Simulation summary

| formula | space group | system | theory | remark | C_Q(⁴⁷Ti) [MHz] |
|---|---|---|---|---|---|
| B1 MgO | - | substitutional F on the O site next to substitutional Ti on the Mg site, charge 0, spin 3/2, about Cs symmetry, nucleus: Ti with 5 O at 2.22 to 2.23 Å and 1 F at 2.28 Å, part of the defect and with the most spin | r2SCAN on HSE06 geometries | not checked against measurements | 33.0 |
| rutile TiO2 | P42/mnm | Ta on Ti's site, charge 0, spin 1/2, about C2v symmetry, nucleus: Ti with 6 O at 2.00 to 2.03 Å, with the most spin | DD-PBE0 on HSE06 geometries | not checked against measurements; the defect's images may have set the spin's place | 24.7 |